First-principles data

With HSE06, we obtain for a (010) film of Fe5Ni (approx. thickness: 15 Å, orientation: {110} (parent cubic basis), substitution: Ru for outermost Fe) (remark: doubtful: the result may owe much to the strain of another method's geometry) a workfunction of 4.63 eV.
With PBEsol, we obtain for AuAgIn in I4mm (remark: without LO-TO splitting) a highest phonon wavenumber at q = 0 (without LO–TO splitting) of 147 cm⁻¹.
Calculations on a neutral strontium antisite on the platinum site (5-fold site) in Sr2RuPt3Ge4 in P-4m2 (cell size N_atoms = 30) with HSE06 yield an average DOS within approximately ±0.4 eV of the Fermi level of 0.296 states/eV per atom.
Calculations on the (110) MgHN surface in Ama2 (3.5 Å thick) with mBEEF yield a CBM depth below vacuum of 2.43 eV.
With HISS+SOC, we obtain for the (100) CdHg2S3 surface in Cmc2_1 (6.2 Å thick) a CBM depth below vacuum of 3.66 eV.
Calculations on Sr2Ni2SnSi3 in Cm with PBEsol yield a crystal density of 5.353 g cm⁻³, an average nearest-neighbor distance ⟨dNN⟩ of 2.552 Å, a lattice constant a of 8.708 Å, a cell length b of 8.305 Å, a unit-cell edge length c of 8.776 Å and a conventional-cell β of 104.3 degrees.
Calculations on the (100) surface of AgIBr2 in C2/m (3.7 Å film) with r2SCAN+D4 yield a surface formation energy of 0.17 J m⁻².
Calculations on substitutional zinc on the copper site in YbCuBi in Cmc2_1 (site fraction 1/8) with r2SCAN yield a lattice constant a of 4.639 Å, a cell length b of 8.040 Å, a unit-cell edge length c of 7.506 Å, a mean dopant–neighbour distance over the 7 closest atoms of 2.981 Å and a relative change in volume per atom of 0.903 %.
Calculations on a neutral vacant cesium site in Cs2TeO2F4 in C2/m (cell size N_atoms = 36) with MGGAC yield a total spin moment ms of the cell of 1 Bohr magnetons and a highest spin magnetic moment among all atomic sites of 0.199 Bohr magnetons.
With HSE06, we obtain for the (001) surface of NbSn2 in I4/mmm (9.3 Å film) (remark: doubtful: it includes the strain energy of another functional's geometry) a surface formation energy of 1.15 J m⁻².
With HISS, we obtain for the (110) Co3Al2Si surface in P4/mmm (5.9 Å thick) an average DOS within approximately ±0.2 eV of the Fermi level of 0.204 states/eV per atom, a spin polarisation in the vicinity of the Fermi level of 22.63 % and a highest spin magnetic moment among all atomic sites of 1.807 Bohr magnetons.
With HSE06, we obtain for a neutral Sr vacancy in Sr2Zr2Sb2OF2 in I4/mmm (36-atom cell) an average DOS within approximately ±0.4 eV of the Fermi level of 0.234 states/eV per atom.